Zr3W3C5 (Cm)
functional: PBEsol
mean atomic volume: 12 Å^3/atom

BeAu2SiTe4 (I-42m)
functional: MACE-MPA-0 (machine-learned potential)
formation enthalpy: -0.1 eV atom⁻¹

ordered ZrAs0.25P0.75 (Pm-3m)
functional: PBEsol
remark: doubtful
formation enthalpy: -1.4 eV atom⁻¹

ZnGeAs2 (P-4m2)
functional: MN12-SX
electronic density of states near the Fermi level (within about 0.2 eV): 0.026 states/eV per atom